Simulation summary

karrooite (MgTi2O5) (space group Cmcm), Fe substituting for Mg, 1 in 6 by DD-RSH-CAM (remark: doubtful) -> theoretical largest energy gap near the Fermi level 3.324 eV [expt.: undoped MgTi2O5 (pseudobrookite, Cmcm): band gap = 3.4 eV]
Ga2Se2Te (space group I41md, #109) by HSE06 -> theoretical largest energy gap near the Fermi level 2.636 eV, theoretical HOMO-LUMO energy gap ΔEHL 2.636 eV